{"formula": "CuCoF₄", "sg": "I4/mcm", "xc": "r2SCAN+U", "effective mass of holes in the a–b plane [m₀]": 18, "hole eff. mass (c direction) [m₀]": 17}
{"formula": "GdLuCu₂O₂S₂", "sg": "P4mm", "xc": "r²SCAN", "effective mass of holes in the a–b plane [m₀]": 0.90, "hole eff. mass (c direction) [m₀]": 4.1}
{"formula": "LiTlPbF₄", "sg": "P2₁/m", "xc": "r²SCAN", "m_h* along b [m₀]": 2.9, "hole band mass in a direction inclined at 4° to [001] [m₀]": 3.7, "m* of holes at 4° from the normal to (100) [m₀]": 30}
{"formula": "columbite MnNb₂O₆", "xc": "r2SCAN+U", "hole effective mass along the a axis [m₀]": 6.3, "hole eff. mass (c direction) [m₀]": 11, "m_h* along b [m₀]": 15}
{"formula": "PtO₂", "sg": "R3̄m", "xc": "r2SCAN+rVV10", "effective mass of holes in the a–b plane [m₀]": 4.4, "hole eff. mass (c direction) [m₀]": 2.1}
{"formula": "CsTa(AsO4)2", "sg": "C2/m", "xc": "r²SCAN", "m_h* along b [m₀]": 4.4, "effective mass of holes in a direction inclined at 11° to [101̄] [m₀]": 7.2, "effective mass of holes in a direction inclined at 12° to [101] [m₀]": 12}
{"formula": "Rb3Hg2Cl2F5", "sg": "I4/mmm", "xc": "r²SCAN", "effective mass of holes in the a–b plane [m₀]": 1.8}
{"formula": "Ba₃AlS₄Cl", "sg": "Pnma", "xc": "r2SCAN+rVV10", "m_h* along b [m₀]": 0.91, "hole eff. mass (c direction) [m₀]": 1.6, "hole effective mass along the a axis [m₀]": 5.7}
{"formula": "Mn₄SiO₄(TeO₃)Cl₂", "sg": "P2₁/m", "xc": "r2SCAN+U+rVV10", "hole effective mass along the a axis [m₀]": 22}
{"formula": "C₁₃H₁₂N₂O₄S₂", "sg": "P1̄", "xc": "r2SCAN+rVV10", "hole effective mass m_h* at 19° from [010] [m₀]": 1.9, "effective mass of holes in a direction inclined at 26° to [11̄0] [m₀]": 2.3}
{"formula": "CaAl12O19", "sg": "P63mc", "xc": "r²SCAN", "effective mass of holes in the a–b plane [m₀]": 1.2}
{"formula": "Ag₂CdBr₂Cl₂", "sg": "Pmn2₁", "xc": "r2SCAN+rVV10", "hole effective mass along the a axis [m₀]": 0.78, "hole eff. mass (c direction) [m₀]": 4.6, "m_h* along b [m₀]": 19}
{"formula": "KGaUBr6", "sg": "P-31c", "xc": "r2SCAN+U", "effective mass of holes in the a–b plane [m₀]": 3.6}
{"formula": "TlNpSn₂Cl₈", "sg": "P1̄", "xc": "r2SCAN+rVV10", "effective mass of holes in a direction inclined at 22° to [11̄0] [m₀]": 23, "hole band mass in a direction inclined at 16° to [001] [m₀]": 36}
{"formula": "C16H12BF4FeNO2", "sg": "P-1", "xc": "r2SCAN+rVV10", "hole eff. mass (5° from a) [m₀]": 10, "hole effective mass m_h* at 22° from the (001) normal [m₀]": 24, "hole effective mass at 20° from the normal to the ac plane [m₀]": 39}
{"formula": "C₂₁H₁₅ClO₂S", "sg": "P1̄", "xc": "r2SCAN+rVV10", "hole band mass in a direction inclined at 14° to [001] [m₀]": 2.0, "m* of holes at 13° from the normal to (100) [m₀]": 3.1, "hole effective mass at 10° from the normal to the ac plane [m₀]": 10}
{"formula": "GdPuO₄", "sg": "I4₁/amd", "xc": "r²SCAN", "effective mass of holes in the a–b plane [m₀]": 1.5, "hole eff. mass (c direction) [m₀]": 1.1}
{"formula": "C₁₅H₁₆AlN₃O", "sg": "P1̄", "xc": "r2SCAN+rVV10", "m* of holes at 18° from the normal to (100) [m₀]": 3.5, "effective mass of holes in a direction inclined at 8° to [11̄1̄] [m₀]": 5.5, "effective mass of holes in a direction inclined at 13° to [011̄] [m₀]": 32}
{"formula": "Tl₂Sn(BO₃)₂", "sg": "R3̄m", "xc": "r2SCAN+rVV10", "effective mass of holes in the a–b plane [m₀]": 1.4}
{"formula": "C13H9ClFNO", "sg": "Cc", "xc": "r2SCAN+rVV10", "m_h* along b [m₀]": 4.7, "hole eff. mass (c direction) [m₀]": 42}
{"formula": "Ag2CuCl2F", "sg": "Cmc21", "xc": "r2SCAN+rVV10", "hole eff. mass (c direction) [m₀]": 6.4, "m_h* along b [m₀]": 7.5, "hole effective mass along the a axis [m₀]": 18}
{"formula": "quadruple perovskite Cs₄Bi₂MnCl₁₂", "xc": "r2SCAN+U+rVV10", "effective mass of holes in the a–b plane [m₀]": 1.3, "hole eff. mass (c direction) [m₀]": 31}
{"formula": "Nb(PF₆)F₄", "sg": "P1̄", "xc": "r2SCAN+rVV10", "effective mass of holes in a direction inclined at 7° to [110] [m₀]": 41}
{"formula": "Be2TeS", "sg": "I-42d", "xc": "r²SCAN", "effective mass of holes in the a–b plane [m₀]": 0.99, "hole eff. mass (c direction) [m₀]": 0.63}
{"formula": "CsH₃As₄O₁₂", "sg": "P1", "xc": "r²SCAN", "hole eff. mass (6° from a) [m₀]": 6.2, "effective mass of holes in a direction inclined at 6° to [011̄] [m₀]": 39}
{"formula": "MgTa2O6", "sg": "P42/mnm", "xc": "r²SCAN", "effective mass of holes in the a–b plane [m₀]": 1.8, "hole eff. mass (c direction) [m₀]": 2.5}
{"formula": "Sr₂MgBiP", "sg": "Cmc2₁", "xc": "r2SCAN+rVV10", "hole effective mass along the a axis [m₀]": 0.18, "m_h* along b [m₀]": 0.64, "hole eff. mass (c direction) [m₀]": 1.1}
{"formula": "YCuSe₂", "sg": "P3m1", "xc": "r²SCAN", "effective mass of holes in the a–b plane [m₀]": 0.48, "hole eff. mass (c direction) [m₀]": 1.0}
{"formula": "Nd2ThPN5", "sg": "I4/mcm", "xc": "r²SCAN", "effective mass of holes in the a–b plane [m₀]": 0.69, "hole eff. mass (c direction) [m₀]": 0.95}
{"formula": "KAgCu₂Cl₄", "sg": "I222", "xc": "r2SCAN+rVV10", "m_h* along b [m₀]": 0.93, "hole effective mass along the a axis [m₀]": 1.4, "hole eff. mass (c direction) [m₀]": 1.8}
{"formula": "Fr₄PtS", "sg": "P4/mmm", "xc": "r²SCAN", "effective mass of holes in the a–b plane [m₀]": 5.2, "hole eff. mass (c direction) [m₀]": 13}
{"formula": "Li7Ba2CuN4", "sg": "Imm2", "xc": "r²SCAN", "hole effective mass along the a axis [m₀]": 0.56, "m_h* along b [m₀]": 20}